Computed values

## amorphous Al2O3 with 7.2 OH per nm², C atom (in CO2; bonded to 2 O, and to O of the surface) of reacted CO2 (turned into CHO3 (with OH from the slab, on Al)), coverage 0.90 per nm²
r2SCAN on r2SCAN+rVV10 geometries results
remark: one small patch, and a learned potential made the glass; the surface is metastable, as it has a lower form; other products may be lower
Bader atomic charge q(C) in the electronic ground state: 2.31 e